Simulation summary

| Formula | Symmetry | Theory | Formation energy from the elements [eV/atom] |
|---|---|---|---|
| CdSb4O9 | P2/c | r2SCAN meta-GGA | -1.40 |